First-principles data

At the G₀W₀@r²SCAN level, the Pt-Cd compound Pt3Cd2 (I4/mmm, no. 139) shows a lifetime of electrons at 2 eV by G0W0 of 9.7 fs, an inelastic mean free path of electrons at 2 eV by G0W0 of 10.9 nm, an inelastic mean free path of electrons at 5 eV by G0W0 of 3.44 nm, a lifetime of holes at 2 eV by G0W0 of 4.7 fs and an inelastic mean free path of holes at 2 eV by G0W0 of 1.4 nm.

At the G₀W₀@r²SCAN level, CrB-type tantalum monoboride shows a lifetime of electrons at 2 eV by G0W0 of 14.3 fs, an inelastic mean free path of electrons at 2 eV by G0W0 of 11.1 nm, an inelastic mean free path of electrons at 5 eV by G0W0 of 1.7 nm, a lifetime of holes at 2 eV by G0W0 of 16.7 fs and an inelastic mean free path of holes at 2 eV by G0W0 of 6.8 nm.

At the G₀W₀@r²SCAN level, BaAl4 (I4/mmm) shows a lifetime of electrons at 2 eV by G0W0 of 10.7 fs, an inelastic mean free path of electrons at 2 eV by G0W0 of 8.4 nm, an inelastic mean free path of electrons at 5 eV by G0W0 of 1.7 nm, a lifetime of holes at 2 eV by G0W0 of 8.9 fs and an inelastic mean free path of holes at 2 eV by G0W0 of 4.7 nm.

At the G₀W₀@r²SCAN level, TiN (titanium nitride) shows a lifetime of electrons at 2 eV by G0W0 of 2.7 fs, an inelastic mean free path of electrons at 2 eV by G0W0 of 0.67 nm, an inelastic mean free path of electrons at 5 eV by G0W0 of 0.4 nm, a lifetime of holes at 2 eV by G0W0 of 5.1 fs and an inelastic mean free path of holes at 2 eV by G0W0 of 4.1 nm.

At the G₀W₀@r²SCAN level, Hf2GeAs3 (P-4m2) shows a lifetime of electrons at 2 eV by G0W0 of 18.3 fs, an inelastic mean free path of electrons at 2 eV by G0W0 of 9.8 nm, an inelastic mean free path of electrons at 5 eV by G0W0 of 1.3 nm, a lifetime of holes at 2 eV by G0W0 of 7.7 fs and an inelastic mean free path of holes at 2 eV by G0W0 of 2.6 nm.

At the G₀W₀@r²SCAN level, AlB2 (aluminum diboride) (P6/mmm, no. 191) shows a lifetime of electrons at 2 eV by G0W0 of 18.2 fs, an inelastic mean free path of electrons at 2 eV by G0W0 of 25.7 nm, an inelastic mean free path of electrons at 5 eV by G0W0 of 4.4 nm, a lifetime of holes at 2 eV by G0W0 of 25.7 fs and an inelastic mean free path of holes at 2 eV by G0W0 of 30.8 nm.

According to G₀W₀@r²SCAN, the Sc-Pd-Ga compound Sc2Pd3Ga (P-3m1, no. 164) has a lifetime of electrons at 2 eV by G0W0 of 5.5 fs, an inelastic mean free path of electrons at 2 eV by G0W0 of 0.93 nm, an inelastic mean free path of electrons at 5 eV by G0W0 of 0.5 nm, a lifetime of holes at 2 eV by G0W0 of 5.4 fs and an inelastic mean free path of holes at 2 eV by G0W0 of 2.3 nm.

At the G₀W₀@r²SCAN level, CuBe2 (Fddd) shows a lifetime of electrons at 2 eV by G0W0 of 18.2 fs, an inelastic mean free path of electrons at 2 eV by G0W0 of 13.6 nm, an inelastic mean free path of electrons at 5 eV by G0W0 of 3.6 nm, a lifetime of holes at 2 eV by G0W0 of 12.5 fs and an inelastic mean free path of holes at 2 eV by G0W0 of 8.3 nm.

According to G₀W₀@r²SCAN, BaCuGe (barium copper germanide) (P-6m2, no. 187) has a lifetime of electrons at 2 eV by G0W0 of 6.2 fs, an inelastic mean free path of electrons at 2 eV by G0W0 of 3.7 nm, an inelastic mean free path of electrons at 5 eV by G0W0 of 1.2 nm, a lifetime of holes at 2 eV by G0W0 of 4.2 fs and an inelastic mean free path of holes at 2 eV by G0W0 of 1.8 nm.

At the G₀W₀@r²SCAN level, TiWN2 (P4/mmm) shows a lifetime of electrons at 2 eV by G0W0 of 3.0 fs, an inelastic mean free path of electrons at 2 eV by G0W0 of 0.9 nm, an inelastic mean free path of electrons at 5 eV by G0W0 of 0.6 nm, a lifetime of holes at 2 eV by G0W0 of 4.0 fs and an inelastic mean free path of holes at 2 eV by G0W0 of 3.7 nm.

At the G₀W₀@r²SCAN level, fcc yttrium shows a lifetime of electrons at 2 eV by G0W0 of 2.64 fs, an inelastic mean free path of electrons at 2 eV by G0W0 of 1.0 nm, an inelastic mean free path of electrons at 5 eV by G0W0 of 0.4 nm, a lifetime of holes at 2 eV by G0W0 of 1.4 fs and an inelastic mean free path of holes at 2 eV by G0W0 of 0.8 nm.

At the G₀W₀@r²SCAN level, Sc3SnN (Pm-3m) shows a lifetime of electrons at 2 eV by G0W0 of 2.56 fs, an inelastic mean free path of electrons at 2 eV by G0W0 of 0.6 nm, an inelastic mean free path of electrons at 5 eV by G0W0 of 0.3 nm, a lifetime of holes at 2 eV by G0W0 of 7.3 fs and an inelastic mean free path of holes at 2 eV by G0W0 of 2.7 nm.

According to G₀W₀@r²SCAN, the Ti-Bi compound Ti3Bi2 (R-3m, no. 166) has a lifetime of electrons at 2 eV by G0W0 of 3.8 fs, an inelastic mean free path of electrons at 2 eV by G0W0 of 0.4 nm, an inelastic mean free path of electrons at 5 eV by G0W0 of 0.4 nm, a lifetime of holes at 2 eV by G0W0 of 4.1 fs and an inelastic mean free path of holes at 2 eV by G0W0 of 1.1 nm.

At the G₀W₀@r²SCAN level, Rh4SnSb (rhodium tin antimonide) (Cmcm, no. 63) shows a lifetime of electrons at 2 eV by G0W0 of 5.8 fs, an inelastic mean free path of electrons at 2 eV by G0W0 of 3.4 nm, an inelastic mean free path of electrons at 5 eV by G0W0 of 1.5 nm, a lifetime of holes at 2 eV by G0W0 of 3.2 fs and an inelastic mean free path of holes at 2 eV by G0W0 of 0.6 nm.

At the G₀W₀@r²SCAN level, the Mg-Pd-Bi compound MgPdBi (F-43m, no. 216) shows a lifetime of electrons at 2 eV by G0W0 of 13.8 fs, an inelastic mean free path of electrons at 2 eV by G0W0 of 9.6 nm, an inelastic mean free path of electrons at 5 eV by G0W0 of 2.7 nm, a lifetime of holes at 2 eV by G0W0 of 6.2 fs and an inelastic mean free path of holes at 2 eV by G0W0 of 3.4 nm.

According to G₀W₀@r²SCAN, Ti5CuBi3 (P63/mcm) has a lifetime of electrons at 2 eV by G0W0 of 3.5 fs, an inelastic mean free path of electrons at 2 eV by G0W0 of 0.5 nm, an inelastic mean free path of electrons at 5 eV by G0W0 of 0.4 nm, a lifetime of holes at 2 eV by G0W0 of 4.9 fs and an inelastic mean free path of holes at 2 eV by G0W0 of 1.3 nm.